Computed values

the transition state of the gas-phase protolysis MoO2I2 + HCOOH → MoO2(HCOO)I + HI, singlet path
functional: ωB97X-D3(BJ)
H-I distance (forming bond): 1.65 Å
BO_Mayer(H–I) of the forming bond: 0.86

isolated Mo⁰–Cs⁰ atom pair, lowest-energy state found, zero impact parameter, as a function of c.m. collision energy
functional: scalar-relativistic r²SCAN
remark: not checked against measurements
distance of closest approach at 1 eV: 2.437 Å
distance of closest approach at 3 eV: 2.158 Å
distance of closest approach at 10 eV: 1.841 Å
distance of closest approach at 30 eV: 1.561 Å
distance of closest approach at 100 eV: 1.256 Å
distance of closest approach at 300 eV: 0.980 Å

SiBCN glass (H atomic fraction 8%, model stoichiometry Si28B24N54C8H10), reaction Si-N + H2 → Si-H + H-N of one molecule with one Si-N bond, attack at the Si of one SiN4 unit, on a typical 1.75 Å bond whose leaving N is linked to 1 B and 2 Si at 109° and 129° to it
functional: rev-vdW-DF2 on r²SCAN+rVV10 geometries
remark: barely checked against measurements; the glass is a bond-switching model; this glass's gap and easiest reactions may be those of defects; probably about 0.2 eV too low, to judge by coupled cluster on molecules; the attacked bond doesn't fully break
relative TS energy ΔETS (w.r.t. the gas-phase reactant and guest-free glass): 2.87 eV
activation energy relative to the molecule's lowest-energy state next to the bond: 2.48 eV

hexagonal Ti3SiC2 (space group P63/mmc, hexagonal), migration of the Co interstitial
functional: RPBE on r²SCAN geometries
remark: not checked against measurements
migration energy in the (001) plane: 0.30 eV
upper limit on the migration energy for diffusion in all three dimensions: 5.63 eV
transition-state solution energy of Co, highest saddle, vs. elemental bulk Co: 0.77 eV